Simulation summary

crystal	functional	magnetization M [μB per atom]
beta-NiUO₄	r2SCAN+U	0.00